DFT results

Task: estimate the DFT-r2SCAN result for monoclinic WMgYLiN₄ (No. 7).
Answer: magnetic moment per atom 0.00 Bohr magnetons per atom

Task: estimate the DFT-r2SCAN result for Os4AlSi3 (P4/mmm).
Answer: magnetic moment per atom 0.00 Bohr magnetons per atom

Task: estimate the r2SCAN+U result for monoclinic Cu₄PbSrO₄ (No. 13).
Answer: magnetic moment per atom 0.00 Bohr magnetons per atom

Q: What does r2SCAN+U give for monoclinic Ca₄FeAl₅Si₆O₂₆H₂ (No. 6)?
A: The magnetic moment per atom is 0.00 Bohr magnetons per atom.

Q: What does DFT-r2SCAN give for orthorhombic FeBaN₃ (No. 63)?
A: The magnetic moment per atom is 0.00 Bohr magnetons per atom.

Q: What does r2SCAN+U give for triclinic NiKO₂ (No. 2)?
A: The magnetic moment per atom is 0.00 Bohr magnetons per atom.

Task: estimate the DFT-r2SCAN result for triclinic Al₂Sc₅LuLa₈O₂₄ (No. 2).
Answer: magnetic moment per atom 0.00 Bohr magnetons per atom

Task: estimate the r2SCAN+rVV10 result for BaZnSnBi (I4/mmm).
Answer: magnetic moment per atom 0.00 Bohr magnetons per atom